Simulation summary

Calculations on BaMgSn₂ (Pnma, No. 62) with r2SCAN yield a total magnetic moment per atom of 0.00 μB/atom.